Computed values

hcp Pt [P63/mmc], Au substituting for Pt, 1 in 36
functional: r²SCAN
substitution energy E$_{sub}$: 0.30 eV